an intermediate of the gas-phase ligand exchange Mo(CH2CHCH2)4 + AlCl3 → Mo(CH2CHCH2)3Cl + Al(CH2CHCH2)Cl2, singlet, with both the old and the new bonds; r2SCAN-D4//ωB97X-D3(BJ) (remark: not checked against measurements); relative enthalpy ΔH at 298 K (isolated reactants taken as zero) -28.3 kJ/mol
AbC BcA-stacked parallel bilayer of ZnBr₂ with the CdI₂ layer structure, sites labeled bottom to top, uppercase for anions and lowercase for cations; rev-vdW-DF2 with spin-orbit coupling (remark: not checked against measurements); Γ-point valence band edge referenced to the upper vacuum level -6.978 eV; layer-resolved VBM weight (layer 1, numbered bottom to top) 50 %; layer-resolved VBM weight (layer 2, numbered bottom to top) 50 %; energy of the conduction band bottom at M with the top-side vacuum level set to zero -3.947 eV; fraction of the CBM state localized on layer 1 from the bottom 50 %; fraction of the CBM state localized on layer 2 from the bottom 50 %
hydroxylated monoclinic HfO₂(001) surface (7.6 bridging OH/nm²), N atom (in C2H6HfN; bonded to 2 C and Hf) of the adsorbed product of the step O-H* + (O)2Hf(NMe2)2* → (O)3Hf(NMe2)* + HNMe2 (earlier: Hf(NMe2)4 binds at O-H and loses NMe2 as HNMe2, then the grafted group loses NMe2 as HNMe2 to another O-H), 0.95 nm⁻² coverage; r2SCAN on r2SCAN+rVV10 geometries (remark: the product may have lower forms); N Bader charge (ground state) -1.33 e; Bader charge of N with the core hole (hole charge included) -1.21 e; adsorbate's uptake of Bader electrons in response to core ionisation (overstates the charge transfer) 0.24
RuF₅ + H₂O₂ → Ru(OOH)F₄ + HF (gas-phase protonolysis); r2SCAN-D4//ωB97X-D3(BJ) (remark: the same calculation in ωB97M-V missed its lab check on transition metals' reaction enthalpies); 298 K reaction enthalpy -69.3 kJ/mol
Al₃Os₂ [I4/mmm], unsupported 2.2-nm-thick nanosheet with (110) faces, made, 10-layer slab at 300 K, current in the [11̄0] direction; r2SCAN (remark: not checked against measurements); ballistic conductance divided by width (Gb/W) 14.3 G₀/nm; Sharvin conductance per unit cross section GSh/A 0.503 ×10¹⁵ S/m²; ballistic conductance per unit area relative to bulk 0.902; conductivity ratio σ/σ_bulk assuming equal, constant relaxation times 0.553
In-Ga-Zn oxide (amorphous, 3:1:1 metal atomic ratio), In atom (bonded to 6 O at 2.12 to 2.30 Å), quenched structure 7, no defects; LAK on r2SCAN geometries (remark: such values missed their lab check, which had only other elements; a learned potential made the glass); QCC C_Q for In-115 221 MHz
4H-SiC [P63mc], Be on C's site, 4H polytype, quasi-cubic (k) C site, charge -2; HSE06 (partly with r2SCAN force constants) + T-matrix (remark: not checked against measurements; the defect's scattering is probably a little low; a charged defect's resonance can depend on the cell's size; the change in the bonds probably reaches beyond the atoms calculated); lowest phonon scattering resonance frequency (sharp or broad) from phase-shift analysis 8.4 THz
non-polar orthorhombic (Pbcn) HfO2 with La on 6.25% of the cation sites and Nb on 6.25% of the cation sites, clamped to the polar phase's (001) plane at 0% biaxial strain, in its own lowest orientation, one quasi-random Hf28La2Nb2O64 cell; r2SCAN+rVV10; ECN(La) 6.3; average length of bonds to La 2.380 Å; ECN(Hf) 5.8; average length of bonds to Hf 2.094 Å; ECN(Nb) 5.4; average length of bonds to Nb 1.988 Å
Sr-doped polar orthorhombic Hf₀.₅Zr₀.₅O₂ (Pca2₁) with Sr on 3.12% of cation sites and charge-compensating vacancies on 1.56% of O sites, (001) film, in-plane biaxial strain 0%, a single quasi-random Zr₁₆Hf₁₅SrO₆₃ configuration, best (lowest) unconstrained path found for reversing P in 32 f.u.; LDA (remark: not checked against measurements); barrier height for polarization switching 35.1 meV per formula unit
an antiparallel bilayer of GaSe-type AlSe on GaSe in AbbA CbbC stacking, sites lettered from the bottom, anions in capitals, strained to a common lattice; HSE06-D3(BJ) on r2SCAN+rVV10 geometries (remark: not checked against measurements); ΔV (top vacuum − bottom vacuum) 33.1 mV
GaN, point defect Mn_Ga, charge +1, spin 3/2, about Cs symmetry, nucleus: Mn with 4 N at 1.87 to 1.91 Å, part of the defect and with the most spin; HSE06; atomic spin population (Voronoi partitioning) 3.109 electrons; s-orbital spin population in the atom's PAW sphere 0.022 electrons; PAW-sphere p spin population of the atom 0.026 electrons; d-projected spin magnetization within the atom's PAW sphere 3.010 electrons
H-Ge(100) surface (2×1, 1 H on each dimer atom), etch step (*Ge)Ge(OH)3 + H2O(g) → *GeH + Ge(OH)4(g) (H2O breaking the last Ge-Ge back bond; once the site has reacted with 2 H2O), simulation box with 1.28 nm² in-plane area; HSE06-D3(BJ)//r2SCAN+rVV10 (remark: r2SCAN+rVV10 missed its lab check on barriers); ΔE‡ relative to the adsorbed reactants 1.65 eV; relative TS energy (separated reactants = 0) 1.21 eV